DFT results

DFT (r2SCAN) predicts that hexagonal Cu1 Lu1 O2 (P6_3/mmc, No. 194) has a density of 7.762 g/cm³, a mean distance to the nearest neighbour of 1.919 Å, a lattice constant a of 3.427 Å, a lattice constant c of 11.38 Å and a mean distance from the Lu site to its 6 nearest neighbours of 2.231 Å. DFT (r2SCAN) predicts that K2Ag2Cd2SeS3 (P1) has a density of 4.244 g/cm³, a mean distance to the nearest neighbour of 2.586 Å, a lattice constant a of 5.588 Å, a lattice constant b of 6.965 Å, a lattice constant c of 7.209 Å and a mean distance from Se to its 3 nearest neighbours of 2.630 Å. DFT (r2SCAN) predicts that MgNiAgIn (F-43m) has a density of 7.691 g/cm³, a mean distance to the nearest neighbour of 2.778 Å, a lattice constant a of 6.415 Å and a mean distance from the Ni site to its 8 nearest neighbours of 2.778 Å. DFT (r2SCAN) predicts that rhombohedral Cs1 La1 Se1 Te1 (R3m, No. 160) has a density of 4.963 g/cm³, a mean distance to the nearest neighbour of 3.273 Å, a lattice constant a of 4.618 Å, a lattice constant c of 26.00 Å and a mean distance from the La site to its 6 nearest neighbours of 3.155 Å. DFT (r2SCAN) gives WRuRhPt (Pmmm) a density of 16.80 g/cm³, a mean distance to the nearest neighbour of 2.696 Å, a lattice constant a of 3.778 Å, a lattice constant b of 3.848 Å, a lattice constant c of 3.963 Å and a mean distance from the W site to its 12 nearest neighbours of 2.732 Å. hybrid DFT (HSE06) gives hexagonal Cd1 Rb1 Sb1 (P6_3/mmc, No. 194) a density of 4.659 g/cm³, a mean distance to the nearest neighbour of 3.187 Å, a lattice constant a of 4.854 Å, a lattice constant c of 11.17 Å and a mean distance from the Rb site to its 12 nearest neighbours of 3.956 Å. DFT (r2SCAN) predicts that orthorhombic Ba2 K1 O5 Ta1 (Immm, No. 71) has a density of 6.050 g/cm³, a mean distance to the nearest neighbour of 2.267 Å, a lattice constant a of 4.039 Å, a lattice constant b of 6.430 Å, a lattice constant c of 12.15 Å and a mean distance from the K site to its 10 nearest neighbours of 3.127 Å. DFT (r2SCAN) gives tetragonal Au1 Zn1 Zr2 (P4mm, No. 99) a density of 9.553 g/cm³, a mean distance to the nearest neighbour of 2.860 Å, a lattice constant a of 3.450 Å, a lattice constant c of 6.496 Å and a mean distance from the Zn site to its 9 nearest neighbours of 2.872 Å. hybrid DFT (HSE06) predicts that triclinic Ge1 O7 Si1 Sn1 Ti1 (P1, No. 1) has a density of 4.682 g/cm³, a mean distance to the nearest neighbour of 1.745 Å, a lattice constant a of 4.672 Å, a lattice constant b of 5.428 Å, a lattice constant c of 5.486 Å and a mean distance from the Ti site to its 6 nearest neighbours of 1.995 Å. DFT (r2SCAN) gives MgCdHg2S4 (P3m1) a density of 5.522 g/cm³, a mean distance to the nearest neighbour of 2.519 Å, a lattice constant a of 4.145 Å, a lattice constant c of 13.46 Å and a mean distance from the S site to its 4 nearest neighbours of 2.535 Å. DFT-PBEsol gives tetragonal Ga1 Ge1 (P4/nmm, No. 129) a density of 6.497 g/cm³, a mean distance to the nearest neighbour of 2.849 Å, a lattice constant a of 3.492 Å, a lattice constant c of 5.968 Å and a mean distance from the Ga site to its 13 nearest neighbours of 3.045 Å. DFT (r2SCAN) predicts that CaTa2O6 (Imm2) has a density of 7.049 g/cm³, a mean distance to the nearest neighbour of 1.999 Å, a lattice constant a of 5.547 Å, a lattice constant b of 7.712 Å, a lattice constant c of 5.484 Å and a mean distance from the Ca site to its 5 nearest neighbours of 2.394 Å.